Computed values

dried amorphous SiO2, with strained, exposed Si and 1.4 free OH per nm², reaction Ru(tmm)(CO)3 → Ru(tmm)(CO)2* + CO (Ru(tmm)(CO)3 = tricarbonyl(trimethylenemethane)ruthenium), 1.45 nm² cell, gas at 10 Pa
functional: transition-state theory on HSE06-D3(BJ)//r2SCAN+rVV10
remark: r2SCAN+rVV10 missed its lab check on sticking probabilities; a lower path may exist; one patch of a glass that a learned potential made; the slab has a lower form; with estimated vibrations
log10 of the rate constant of the reaction from the adsorbed state in s⁻¹ (250 °C): -5.4

amorphous Si3N4 with 4.3 NH2 and 4.3 NH per nm², reaction [C11H19O2]* + MoCl5 → Cl* + [C11H19O2]MoCl4 at a full inhibitor layer of 2,2,6,6-tetramethyl-3,5-heptanedione (enol) (bound by Hthd + NH2* → C11H19O2* + NH3; 1.7 per nm²), 1.16 nm² cell, gas at 10 Pa
functional: transition-state theory on HSE06-D3(BJ)//r2SCAN+rVV10
remark: not checked against measurements; a structure isn't fully relaxed; from a constrained structure, not a true saddle; its edge-sharing tetrahedra may be unusually reactive; its electronic state is in doubt; one patch of a glass that a learned potential made; the slab has a lower form; with estimated vibrations
log10 of the rate constant of the reaction from the adsorbed state in s⁻¹ (400 °C): -28.1